Within DFT-r2SCAN, Ba₆Sr₂MgCa₃ [#44] (-0.75% uniaxial strain along [100]) (remark: without LO-TO splitting) is found to have a highest zone-center phonon of 122 cm-1.